First-principles data

With HSE06, we obtain for a 2D slab of antimony tribromide (space group C2/m) (1L) a theoretical bandgap energy of 3.2 eV.